Calculated properties

At the rev-vdW-DF2 level, SiH₃SiH₂ adsorbed on a (110) molybdenum surface already carrying 2.3 acetylacetonate groups per square nanometer (1.75 nm² cell, acac: acetylacetonate) (remark: an adsorbed state may be short-lived; the layer has a lower arrangement that the search missed) shows a total net Bader charge summed over the adsorbate atoms of -0.60 e, an adsorbate-induced work function change of 0.04 eV and a highest harmonic vibrational frequency of the adsorbate of 2144 1/cm.
According to RPBE//rev-vdW-DF2, the reaction SiHCl3* → SiHCl2* + Cl* on Si-terminated PtSi(011) (axes b < a < c) precovered with 6.3 Cl per nm² (slab area 1.58 × 10⁻¹⁴ cm² per cell) (remark: the barrier may be too high, as the path starts above the reactants' lowest state; the surface itself rearranges) has an apparent activation energy relative to the gas-phase reactant of 3.59 eV.
At the HSE06 ΔSCF on r2SCAN+rVV10 geometries level, a C atom (in C5H5O3Ru; bonded to H, 2 C and Ru; one of 3 alike) of the adsorbed product of the step O-Ru(C5H5)* + O3 → O-Ru(C5H5O3)* (earlier: RuCp2 binds at O-H and loses Cp as CpH) on (101)-oriented α-cristobalite SiO₂ with a single-silanol surface concentration of 4.9 × 10¹⁴ cm⁻² (surface coverage 0.61 nm⁻²) (remark: not checked against measurements; the product may have lower forms) shows a core-level C 1s binding-energy shift (relative to C bonded to H, 2 C and Ru in gaseous RuCp2) of 0.23 eV.
According to DFT-HSE06, Sc on Al's site next to interstitial H in wurtzite AlN in P63mc (net spin 1 μB at charge 0 and 0 μB at charge -1) (remark: one charge is never the lowest (negative U)) has a (1−/0) level relative to the valence band maximum of 2.06 eV and a (1−/0) level's depth below the conduction band minimum of 3.53 eV.
At the PBEsol on r2SCAN geometries level, Ti-site Li in amorphous TiSi (avg. over sites) (remark: not checked against measurements; a learned potential made the glass) shows an E_f of the substitutional defect relative to bulk Li and bulk Ti of 1.16 eV.
According to RPBE-D3//r2SCAN+rVV10, O₃ on the pristine SrO-terminated (001) surface of tetragonal SrTiO₃ (molecular adsorbate, areal density 0.83 nm⁻²) (remark: the real surface's reconstruction is left out; at best metastable, as a reacted form is lower in r2SCAN+rVV10) has an energy of adsorption, negative when adsorption is favorable of -1.20 eV.
According to r2SCAN+rVV10, initially bare ZrN(100), after adsorbing 1.2 I per nm² (0.84 nm² cell) (remark: from a provisional projection) has a mean ICOHP per I–Zr bond, added I with 1 Zr neighbours of -3.18 eV and an average covalent bond order ICOBI between I and Zr for newly added I bonded to 1 Zr of 0.63.
According to CCSD(T)//ωB97X-D3(BJ), the gas-phase ion-pair formation e⁻ + InMe2(NMe3) → InMe(NMe3)⁺ + CH3⁻ + e⁻ (remark: not checked against measurements) has a thermochemical threshold at 0 K of 7.66 eV.
According to r2SCAN+rVV10, one Cd atom on free-standing monolayer 1T-ZrS2 with two S vacancies, one in each face and as close as they can be (remark: not checked against measurements; the empty opening is metastable) has a through-plane migration barrier across the sheet from the landing site of 1.63 eV.
At the binary-encounter-Bethe (BEB) theory on Hartree-Fock orbitals with an ωB97M-V threshold level, gaseous MoCl2(NMe2) (name: dichloro(dimethylamido)molybdenum) (remark: not checked against measurements) shows an electron-impact TICS at 10 eV of 0.158 Å².
According to binary-encounter-Bethe (BEB) theory on G0W0 levels//ωB97X-D3(BJ), gaseous (SiH2O)3 (name: cyclotrisiloxane) (remark: not checked against measurements) has an electron kinetic energy at the ionisation cross-section peak (E_peak) of 78 eV.
According to rev-vdW-DF2 on r2SCAN+rVV10 geometries, single Zn atom on freestanding 1T-HfS₂ monolayer with two S vacancies at nearest sites on opposite faces (remark: not checked against measurements) has a trans-sheet penetration energy barrier measured from the deepest adsorption or binding site of 1.01 eV.
According to harmonic transition-state theory on rev-vdW-DF2, the reaction CH2CHCHCH2* → CH2CHCHCH* + H* on Ir(100) (remark: this method missed its lab check on barriers) has a log10 of the forward rate constant in s⁻¹ at 200 °C of 9.9, a log10 of the forward rate constant in s⁻¹ at 300 °C of 10.4, a log10 of the forward rate constant in s⁻¹ at 400 °C of 10.7, a log10 kb (s⁻¹ per site, unit coverages) at 300 °C of 7.0 and a log10 of the reactive uptake coefficient per gas-surface collision at T = 300 °C of 0.0.
At the r2SCAN+rVV10 level, an isolated W adatom on Cu(111) under 1.5% biaxial tensile strain shows an adatom–Cu bond length (shortest) at the lowest-barrier diffusion transition state of 2.46 Å, a Δz from the clean surface's topmost atom, at the saddle point of the hop with the lowest activation energy of 1.92 Å, a Bader charge at the saddle point for the most favorable hop of 0.26 e and an absolute Hirshfeld spin moment of the adatom at the saddle point of the easiest hop of 3.72 μB.
According to DD-PBE0 on HSE06 geometries, Y on Hf's site next to interstitial H in monoclinic HfO2 in P21/c (charge +1, spin 1/2, about C1 symmetry, nucleus: Hf with 7 O at 2.06 to 2.19 Å, 2.17 Å from the atom with the most spin) (remark: the isotropic part lacks core polarization) has an isotropic component of the ¹⁷⁷Hf hyperfine tensor of -16.4 MHz and a dipolar ¹⁷⁷Hf hyperfine coupling constant T (A∥ = a_iso + 2T) of -0.63 MHz.
According to r2SCAN on r2SCAN+rVV10 geometries, a free-standing (0001) film of 6 cation layers cut from wurtzite (P63mc) GaN (2×2 cell, with 1 × (Cl⁻ added on the positive face and H⁺ added on the negative face) per 35 Å² cell) (remark: not checked against measurements; unsure, as the film's gap is nearly or fully closed in r2SCAN+rVV10; without spin, though a triplet is lower in r2SCAN+rVV10; includes the effect of the field from its faces' net charge; it may have no barrier to the lower form; only metastable) has a slab energy in excess of the bulk crystal and free HCl at 0 K, divided by the total area of both surfaces of 1.985 J/m², an E − E(bulk P63mc wurtzite + free HCl) at 0 K of 362.8 meV per cation and an adsorption energy ΔE_ads of HCl on the bare slab, normalized per pair of surface charges added (negative if stabilizing) of -5.750 eV.
At the LAK ΔSCF on r2SCAN geometries level, an O atom (neighbours Ga at 1.88 Å (which has 4 O), Zn at 1.94 Å (4 O), Zn at 2.05 Å (4 O), Zn at 2.27 Å (4 O); 2.79 Å from the defect) at an O vacancy (charge +2; the missing O was bonded to 4 Zn; nearest metals Zn at 2.1 Å, Zn at 2.6 Å, Zn at 2.7 Å, Zn at 2.8 Å and Zn at 3.4 Å) in non-crystalline Ga-Zn oxide of metal composition Ga:Zn = 1:5 (remark: not checked against measurements; a learned potential made the glass; without the cell's charged background, about 0.2 eV higher per unit of positive charge) shows an EB(O 1s) − ⟨EB(O 1s, defect-free film)⟩ of 0.22 eV.
According to r2SCAN ΔSCF on r2SCAN+rVV10 geometries, a C atom (in C2H5Zn; bonded to 2 H, C and Zn) of the adsorbed product of the step O-H* + ZnEt2 → O-ZnEt* + C2H6 on hydroxylated wurtzite ZnO(101̄0) with 3.0 terminal OH, 3.0 bridging OH and 3.0 H₂O per nm² (surface coverage 0.75 nm⁻²) (remark: its lab check passed, but had no case like this; the product may have lower forms) has a C 1s core-level binding energy (CLBE, from the surface's pre-adsorption vacuum level, aligned to one measured peak) of 288.47 eV.
According to DFT-PBEsol, W adatom at a close-packed Au(100) step (remark: the same calculation in r2SCAN+rVV10 missed its lab check on metal adatoms; the adatom is metastable, as it's lower once it enters or rearranges the surface) has an adsorption energy at the step foot, relative to the free atom (negative = bound) of -5.066 eV.
At the PBEsol (partly with r2SCAN force constants) + T-matrix and Boltzmann transport level, a Si(Zn) center in ZnSe (1×10²⁰ cm⁻³ of defects in the +2 charge state, neglecting phonon-carrier scattering) (remark: the same calculation in r2SCAN missed its lab check on dopants that give free carriers; the defect's scattering is probably a little low) shows a κ_lat at room temperature with the defect modeled as a pure force-constant perturbation of 14.6 W/m-K.
According to G0W0@ωB97X-D3(BJ)//ωB97X-D3(BJ), gaseous IrF4 (name: iridium tetrafluoride) (remark: not checked against measurements) has a BE of occupied level 7 (levels counted from the highest, degeneracies grouped) of 15.4 eV, a BE of occupied level 8 (levels counted from the highest, degeneracies grouped) of 15.6 eV, a BE of occupied level 9 (levels counted from the highest, degeneracies grouped) of 16.0 eV, a BE of occupied level 10 (levels counted from the highest, degeneracies grouped) of 16.4 eV, a BE of occupied level 11 (levels counted from the highest, degeneracies grouped) of 16.5 eV and a BE of occupied level 12 (levels counted from the highest, degeneracies grouped) of 16.7 eV.
At the r2SCAN on HSE06 geometries level, a nearest-neighbor F(O)–B(Si) pair in zircon-type HfSiO₄ (charge +1, spin 1/2, about Cs symmetry, nucleus: B with 3 O at 1.35 to 1.43 Å, part of the defect, 1.43 Å from the atom with the most spin) (remark: in a test radical the isotropic part was over 25% off the all-electron value) shows an isotropic component of the boron-11 hyperfine interaction of -26.8 MHz and an axial part b of the boron-11 hyperfine tensor (where A∥ = a + 2b) of 3.39 MHz.
At the DD-RSH-CAM level, a F(O) center in rhombohedral perovskite AlLaO₃ (remark: this charge state isn't settled) shows a F–Al nearest-neighbour bond length for charge +1 of 2.02 Å and a Δr(F) from the lattice site, q = +1 of 0.01 Å.
According to rev-vdW-DF2, the reaction Ta(N(CH3)2)5(g) + 2 SiH3N(CH3)2(g) → TaSi2(s) + 7 CH3NCH2(g) + 13/2 H2(g) (remark: this method missed its lab check, putting depositions too far uphill) has an electronic energy of reaction of 8.20 eV, a reaction Gibbs energy at 200 °C with all gaseous species at partial pressures of 1 bar of -0.18 eV, a reaction Gibbs energy at 300 °C with all gaseous species at partial pressures of 1 bar of -1.64 eV and a reaction Gibbs energy at 400 °C with all gaseous species at partial pressures of 1 bar of -3.11 eV.
According to DFT-r2SCAN, an O atom (bonded to 3 In and 1 Ga; 2.92 Å from the defect) at two interstitial H from a split H2 (charge 0; as one H on metal and a hydroxyl; the metals nearest to either H are In at 1.7 Å, Zn at 2.5 Å, Ga at 2.6 Å, In at 2.6 Å and Ga at 3.0 Å) in non-crystalline In–Ga–Zn oxide with [In]:[Ga]:[Zn] = 2:1:1 (remark: such values missed their lab check; a learned potential made the glass; the structure isn't a minimum in HSE06) has an oxygen-17 quadrupolar coupling C_Q of 1.32 MHz and a quadrupolar asymmetry parameter ηQ of 0.37.
At the r2SCAN ΔSCF level, a Ga atom (neighbours O at 1.83, 1.85 and 1.91 Å; H at 1.59 Å; nearest metal Zn at 3.08 Å; 1.59 Å from the defect) at interstitial H (charge -1; as H on metal; nearest metals Ga at 1.6 Å, In at 2.3 Å, Zn at 2.7 Å, In at 2.8 Å and In at 3.3 Å) in amorphous In-Ga-Zn oxide (In:Ga:Zn = 3:2:1) (remark: not checked against measurements; a learned potential made the glass; usually not the lowest form at this charge; without the cell's charged background, about 0.2 eV higher per unit of positive charge) shows an EB(Ga 2p) − ⟨EB(Ga 2p, defect-free film)⟩ of -0.15 eV.
At the HSE06 on r2SCAN geometries level, an O atom (bonded to 1 In and 3 Zn at 1.85 to 2.13 Å) in non-crystalline In-Zn oxide of metal composition In:Zn = 1:3 (defect-free, melt-quenched sample 6) (remark: such values missed their lab check; a learned potential made the glass) shows an oxygen-17 quadrupolar coupling C_Q of 2.86 MHz.
According to binary-encounter-Bethe (BEB) theory on G0W0 levels//ωB97X-D3(BJ), gaseous TiF(NMe2) (name: (dimethylamido)fluorotitanium) (remark: not checked against measurements) has an electron-impact TICS at 50 eV of 13.0 Å², an electron-impact TICS at 70 eV of 13.9 Å², an electron-impact TICS at 100 eV of 13.8 Å², an electron-impact TICS at 200 eV of 11.3 Å², an electron-impact TICS at 500 eV of 6.86 Å² and an electron-impact TICS at 1000 eV of 4.21 Å².
At the r2SCAN+rVV10 level, the etch step (*Ge)(*Si)(*SiF)GeF + F(g) → (*Ge)(*Si)GeF2 + *SiF• (F• breaking the Ge-Si dimer bond, from the Ge side) on Si0.5Ge0.5(100)-(2×1), with one F on each dimer atom (at a site where one Ge atom starts bonded to F at 1.74, Si at 2.40, Si at 2.47, Ge at 2.44 Å, 1.22 nm² cell) (remark: its electronic state is in doubt; one random arrangement of the alloy; the saddle covers only a later part of the step) shows a r(Ge-F) at the TS, bond formed of 1.79 Å, a germanium-silicon distance in the transition-state geometry, for the bond that breaks of 2.72 Å and a minimum possible magnitude of the TS imaginary frequency of 115 1/cm.
According to DFT-PBEsol, wurtzite ZnO with Li on 8.33% of the cation sites and Al on 8.33% of the cation sites (stress-free, one quasi-random Zn40Li4Al4O48 cell, uniform polarization reversal through the layered hexagonal structure) (remark: the same calculation in r2SCAN+rVV10 missed its lab check; real films switch at far lower fields) has an intrinsic coercive field from the maximum slope of the switching path, forward of 15.7 MV/cm and a backward-switching intrinsic Ec, from the steepest gradient of the energy–polarization path of 14.8 MV/cm.
According to TASK on r2SCAN+rVV10 geometries, HfS2 (P-3m1) with P on 1.04% of the S sites (3.1×10²⁰ cm⁻³) (bulk layered compound, periodic impurities in the neutral charge state, lattice vectors from r2SCAN+rVV10 before doping, SOC off) (remark: not checked against measurements) has a percentage contribution of phosphorus to the conduction band minimum (CBM) of 0.1 % and a conduction-band-edge spin splitting ΔEc (minority − majority) of 0.004 eV.
At the PBEsol ΔSCF on r2SCAN+rVV10 geometries level, a C atom (in C5HCuF6O2; bonded to 3 F and C; one of 2 alike) of the adsorbed product of the step Si-H* + Cu(hfac)2 → Si-Cu(hfac)* + Hhfac on Si(100)-(2×1), with one H on each dimer atom (coverage 0.85 per nm²) (remark: not checked against measurements; the product may have lower forms) shows a C 1s core-level shift with respect to C bound to 4 H atoms in gaseous CH₄ of 5.73 eV.